{"compound": "rhombohedral CsPrS2", "space_group": "R-3m", "system": "hole self-trapping", "method": "r2SCAN+rVV10", "trapping energy [eV]": 0.08, "level above valence band [eV]": 0.45, "distortion energy [eV]": 0.37}